{"compound": "(110)-oriented PbSn surface", "space_group": "No. 51", "system": "11.8 Å film", "method": "DFT (PBE)", "calculated band gap [eV]": 0.00}
{"compound": "(010)-oriented Mo2W surface", "space_group": "No. 12", "system": "8.9 Å film", "method": "DFT (PBEsol)", "surface energy [J/m2]": 3.30}